First-principles data

With DFT (PBE), we obtain for Sr2SiN2Cl2 (space group C2/m, No. 12) a frequency of the lowest Γ-point optical mode (negative values denote imaginary frequencies) of 77.87 cm⁻¹, an average high-frequency dielectric constant of 3.542 and a n∞ (orientational average) of 1.882.
With SevenNet-0 (machine-learned potential), we obtain for WPtO4 (space group Cmmm) (remark: doubtful: it relaxed to a cell whose proportions differ from the given one's by over 8%) a frequency of the lowest Γ-point optical mode (negative values denote imaginary frequencies) of 99.06 cm⁻¹.
Calculations on Ag2Mg (space group Cmcm, No. 63) (at a pressure of 4 GPa) with MACE-MPA-0 (machine-learned potential) yield a frequency of the lowest Γ-point optical mode (negative values denote imaginary frequencies) of 44.17 cm⁻¹.
With DFT (PBEsol), we obtain for Bi2Mg2Ca (space group P-3m1, No. 164) (-4.5% [11-20] uniaxial strain) a frequency of the lowest Γ-point optical mode (negative values denote imaginary frequencies) of 56.07 cm⁻¹.
With MACE-MPA-0 (machine-learned potential), we obtain for Zr2PbSrO6 (space group I-42m, No. 121) (under biaxial strain of +3% in the (001) plane) a frequency of the lowest Γ-point optical mode (negative values denote imaginary frequencies) of -111.8 cm⁻¹.
With MACE-MPA-0 (machine-learned potential), we obtain for ordered Rb0.5K0.5Au (space group Fm-3m, No. 225) (at a pressure of 1 GPa) a frequency of the lowest Γ-point optical mode (negative values denote imaginary frequencies) of 29.95 cm⁻¹.
Calculations on cobalt monotelluride (space group P63/mmc, No. 194) (+1.5% (0001) biaxial strain, out-of-plane dimension fixed) with DFT (PBE) yield a frequency of the lowest Γ-point optical mode (negative values denote imaginary frequencies) of 76.09 cm⁻¹.
With WC, we obtain for BiSbAs2O10 (space group P-1, No. 2) a frequency of the lowest Γ-point optical mode (negative values denote imaginary frequencies) of 78.05 cm⁻¹.
With DFT (r2SCAN), we obtain for hexagonal diamond elemental silicon (space group P63/mmc, No. 194) (+3.6% (0001) biaxial strain, out-of-plane dimension fixed) a frequency of the lowest Γ-point optical mode (negative values denote imaginary frequencies) of 113.2 cm⁻¹.
Calculations on Al2Ir (space group P4/mmm, No. 123) (uniaxial strain ∥ [110]: +1.5%, transverse dimensions constant) with RPBE yield a frequency of the lowest Γ-point optical mode (negative values denote imaginary frequencies) of 176.7 cm⁻¹.
With Stillinger-Weber (force field), we obtain for ZnHgCdSe3 (space group Imm2, No. 44) a frequency of the lowest Γ-point optical mode (negative values denote imaginary frequencies) of 60.19 cm⁻¹.
Calculations on HfCaO2F2 (space group R3m, No. 160) with SevenNet-l3i5 (machine-learned potential) yield a frequency of the lowest Γ-point optical mode (negative values denote imaginary frequencies) of 125.6 cm⁻¹.
With PET-OMat-S (machine-learned potential), we obtain for ordered HgS0.5Se0.5 (space group R3m, No. 160) a frequency of the lowest Γ-point optical mode (negative values denote imaginary frequencies) of 23.92 cm⁻¹.
With SevenNet-l3i5 (machine-learned potential), we obtain for Ta2HfMgO8 (space group C2, No. 5) a frequency of the lowest Γ-point optical mode (negative values denote imaginary frequencies) of 71.66 cm⁻¹.
With PET-OMat-S (machine-learned potential), we obtain for VBiLi2S6 (space group R-3, No. 148) a frequency of the lowest Γ-point optical mode (negative values denote imaginary frequencies) of -145.2 cm⁻¹.
Calculations on bismuth oxytelluride (space group I4/mmm, No. 139) (in the unit cell of Bi2O2Se) with CHGNet 0.3.0 (machine-learned potential) yield a frequency of the lowest Γ-point optical mode (negative values denote imaginary frequencies) of 24.38 cm⁻¹.